First-principles data

rhombohedral NpB6O12 (R-3) by HSE06 → calculated Eg 3.65 eV
Cu2Mo4O13 (P-1) by HSE06 → calculated Eg 1.42 eV